According to r2SCAN+rVV10, the polar Pca2₁ phase of ZrO2 with 6.25 cat.% Tb and compensating vacancies on 1.56% of O sites (stress-free, Zr30Tb2O63 SQS supercell, one configuration) has an effective coordination of Tb atoms of 6.9, an average length of bonds to Tb of 2.311 angstrom, an effective coordination of Zr atoms of 6.6, an average length of bonds to Zr of 2.143 angstrom, an effective coordination of O atoms of 3.4 and an average length of bonds to O of 2.148 angstrom.

At the r2SCAN+rVV10 level, the polar Pca2₁ phase of HfO2 with 12.5 cat.% Tb and compensating vacancies on 3.12% of O sites (stress-free, Hf28Tb4O62 SQS supercell, one configuration) shows an effective coordination of Tb atoms of 6.8, an average length of bonds to Tb of 2.306 angstrom, an effective coordination of Hf atoms of 6.5, an average length of bonds to Hf of 2.124 angstrom, an effective coordination of O atoms of 3.3 and an average length of bonds to O of 2.138 angstrom.

According to r2SCAN+rVV10, tetragonal (P42/nmc) Hf0.5Zr0.5O2 with Tb on 12.5% of the cation sites and compensating vacancies on 3.12% of the O sites (stress-free, one quasi-random Hf14Zr14Tb4O62 cell) (remark: the tetragonal cell is distorted, and is tetragonal only on average; nearer to cubic than to tetragonal) has an effective coordination of Tb atoms of 7.5, an average length of bonds to Tb of 2.337 angstrom, an effective coordination of Hf atoms of 6.7, an average length of bonds to Hf of 2.133 angstrom, an effective coordination of Zr atoms of 7.0 and an average length of bonds to Zr of 2.168 angstrom.